DFT results

Bi2 O1 S2 (space group Cmme, No. 67), phosphorus on the sulfur site (P_S) (4-fold site), 1/12 substitution
functional: PET-OMat-S (machine-learned potential)
remark: doubtful: it includes the strain energy of another functional's geometry
substitution energy: 1.49 eV